B2AlAsSb2 in P3m1 by MACE-MPA-0 (machine-learned potential) → bulk modulus 92 GPa
SrAl<sub>4</sub> in I4/mmm, (100) in-plane biaxial strain of -0.8% by PET-MAD-S 1.6 (machine-learned potential) → lowest optical phonon at the zone centre (negative if imaginary) 86.39 cm⁻¹
ordered Hf<sub>0.5</sub>Zr<sub>0.5</sub>O<sub>2</sub> in P-4m2, (001) in-plane biaxial strain of +3% by PBEsol → calculated smallest direct gap 3.742 eV
BaPtIn in P-6m2 by PBEsol → lowest optical phonon at the zone centre (negative if imaginary) 48.77 cm⁻¹
GeSi5C6 in P31m, +1% biaxial strain in the (10-10) plane, other dimensions held by PBE → electron effective mass 0.37 m_e
MoReSe<sub>4</sub> in P-6m2, at 1.5 GPa by rev-vdW-DF2 → volume 20 Å³/atom
SnTi<sub>3</sub>S<sub>8</sub> in P-4, with the lattice vectors of SnTi<sub>3</sub>Se<sub>8</sub> by r2SCAN (remark: doubtful) → hole mass (harmonic mean over directions) 1.804 m_e
AgCuCl<sub>2</sub> in R-3m by PET-OMat-S (machine-learned potential) → lowest optical phonon at the zone centre (negative if imaginary) -45.49 cm⁻¹